Monte Carlo on r2SCAN's valleys run on RhSbAs in P21/c, bands: r2scan, direction: fastest, kelvin: 300, field: 100, length: 50 finished: maximum electron drift velocity = 0.70 10⁷ cm/s, field E at which electron vd reaches 90% of v_max = 21 kV/cm, drop in electron drift velocity from its peak to its value at twice the peak field = 12 %, electron vd (100 kV/cm) = 0.58 10⁷ cm/s, average carrier energy for electrons under a 100 kV/cm applied field = 0.228 eV, average electron transit velocity for the first 50 nm traveled in a 100 kV/cm field = 0.83 10⁷ cm/s